With PBEsol on r²SCAN+rVV10 geometries, we obtain for a free-standing HfO$_2$ slab (parent phase: polar orthorhombic Pca21, orientation: (101), cation layers: 8) (top and bottom surfaces each with 3 adsorbed HF per 36 Å² cell, polar direction c) (remark: not checked against measurements; it may have no barrier to the lower form; sensitive to the arrangement of H; only metastable) a vacuum level (VL) offset of the +P face with respect to the −P face of -1.94 eV.
With r²SCAN+rVV10//rev-vdW-DF2, we obtain for the reaction 3 IrCl(CO)3(g) + 13/2 SiH3N(CH3)2(g) → Ir3Si5(s) + 13/2 CH3NCH2(g) + 3/2 SiCl2(g) + 9 CO(g) + 13 H2(g) (remark: this method missed its lab check, putting depositions too far uphill) a reaction energy (electronic) of 10.68 eV, a reaction free energy at 200 °C with each gas at 1 bar of -3.69 eV, a reaction free energy at 300 °C with each gas at 1 bar of -6.25 eV and a reaction free energy at 400 °C with each gas at 1 bar of -8.82 eV.
Calculations on the reaction Zn* + F* + SiCl4(g) → ZnCl* + SiFCl3(g) at the added Zn atom (originally bonded to 5 F) on ZnF$_2$(110) slab with one more ZnF$_2$ unit (lateral cell area of 1.65 nm²) with HSE06-D3(BJ)//r²SCAN+rVV10 (remark: not checked against measurements) yield an energy of reaction for ligand uptake of -0.96 eV.
With HSE06, we obtain for the Si$_\text{N}$ defect in GaAl$_7$N$_8$ (Cm, monoclinic) (ordered alloy, lattice site 2a, coordination shell Al ×3, Ga ×1 at avg. 1.91 Å) (remark: this charge state isn't settled) a minimum Si–Ga interatomic distance in charge state 0 of 2.21 Å, an off-centre displacement of the Si atom at charge 0 of 0.09 Å, a minimum Si–Ga interatomic distance in charge state -1 of 2.19 Å and an off-centre displacement of the Si atom at charge -1 of 0.03 Å.
With PBEsol ΔSCF on r²SCAN+rVV10 geometries, we obtain for a C atom (bonded to 3 H and B; one of 3 alike) of intact adsorbed BMe3 on hydroxylated α-Al$_2$O$_3$(0001) (15.3 bridging OH/nm²) (θ = 0.73 nm⁻²) (remark: its lab check passed, but had no case like this) a binding energy E$_b$ of the carbon 1s level with respect to the vacuum level of the surface without adsorbates (calibrated to one measured line) of 287.97 eV.
With r²SCAN on HSE06 geometries, we obtain for the Cl$_\text{C}$–V$_\text{C}$ pair in 4H-carborundum (4H polytype, charge +2, spin 1/2, on the quasi-cubic site of C and the quasi-cubic site of C, about C1 symmetry, nucleus: Cl with 3 Si at 2.23 to 2.29 Å, part of the defect, 3.59 Å from the atom with the most spin) an eQV_zz/h for ³⁵Cl of 21.1 MHz and an atomic spin population (Voronoi partitioning) of -0.004 electrons.
Calculations on a Zr atom (bonded to 4 I) of gaseous zirconium tetraiodide (ZrI4) (isolated gas-phase molecule) with r²SCAN ΔSCF on r²SCAN+rVV10 geometries (remark: its lab check passed, but lacked some of these elements; less sure for a transition metal in a compound) yield a zirconium 3d5/2 core-electron binding energy shift (ΔCEBE) from Zr bonded to 4 Cl in gaseous ZrCl$_4$ of -1.28 eV, an initial-state term of ΔE$_B$(Zr 3d5/2) relative to Zr attached to 4 Cl in ZrCl$_4$ gas of -0.29 eV and a final-state effect on the Zr 3d5/2 core-electron binding energy shift from Zr bonded to 4 Cl in gaseous ZrCl$_4$ of -0.99 eV.
With r2SCAN, we obtain for a Zn atom (bonded to 4 O; 3.18 Å from the defect) at an O vacancy holding two H (charge 0; as two H on metals; the missing O was bonded to 3 In and 1 Ga; nearest metals Ga at 1.7 Å, In at 2.1 Å, In at 2.3 Å, In at 2.6 Å and Zn at 3.4 Å) in amorphous InGaZnO$_4$ (remark: such values missed their lab check; a learned potential made the glass) a zinc-67 quadrupolar coupling C_Q of -15.6 MHz and a quadrupolar asymmetry of 0.79.
Calculations on the surface step NH$_3$* + F* → NH$_2$* + HF* on an Ir(111) slab carrying 13.6 preadsorbed F atoms per nm² (simulation cell of 1.03 nm² in the surface plane) with harmonic transition-state theory on RPBE//rev-vdW-DF2 (remark: only an estimate, as no saddle converged; may be too fast, as any rise to the separated fragments isn't counted) yield a log10 of the forward rate constant in s⁻¹ at 200 °C, per site at unit coverages of 1.1, a log10 of the forward rate constant in s⁻¹ at 300 °C, per site at unit coverages of 3.3 and a log10 of the forward rate constant in s⁻¹ at 400 °C, per site at unit coverages of 4.8.
Calculations on an O atom (neighbours Ga at 1.93 Å (which has 4 O), Zn at 1.96 Å (3 O), Zn at 1.97 Å (4 O), In at 2.25 Å (6 O); 2.26 Å from the defect) at an O vacancy (charge 0; the missing O was bonded to 2 In, 1 Ga and 1 Zn; nearest metals Zn at 1.8 Å, In at 1.8 Å, Ga at 2.3 Å, In at 2.6 Å and Zn at 3.3 Å) in amorphous In-Ga-Zn oxide (In:Ga:Zn = 1:3:6) with r²SCAN with a full core hole (remark: such values missed their lab check; a learned potential made the glass; it may ionize in a larger cell) yield an O K-edge XAS onset shift vs. the same atom in the defect-free structure of -0.21 eV and a shift in the center of gravity of the O K-edge absorption relative to the same atom without the defect of -0.09 eV.
Calculations on an O atom (bonded to 2 Ga and 1 Zn; to 1 In, 2 Ga and 1 Zn without the defect; 2.54 Å from the defect) at interstitial H (charge -1; as a hydroxyl; nearest metals Zn at 2.5 Å, Zn at 2.5 Å, Zn at 2.6 Å, In at 2.7 Å and In at 2.7 Å) in amorphous In-Ga-Zn oxide (In:Ga:Zn = 2:1:3) with HSE06 on r²SCAN geometries (remark: such values missed their lab check; a learned potential made the glass; metals trap two of the electrons, and in HSE06 such forms are almost never as stable as charge +1; includes a lasting rearrangement of the glass) yield an electric quadrupole coupling constant C_Q of the O-17 nucleus of 4.33 MHz.
Calculations on one oxygen atom introduced into the amorphous MoN structure (in one cell, at the highest saddle of the easiest endless path, with nearby atoms Mo 1.99, Mo 2.11, Mo 2.12, Mo 2.17 Å away, without zero-point energy) with r2SCAN (remark: not checked against measurements; an unconverged hop may be higher; for H in metallic glasses such barriers are mostly above the measured ones; a learned potential made the glass) yield a per-atom permeation barrier with respect to gaseous triplet O$_2$ of -0.56 eV.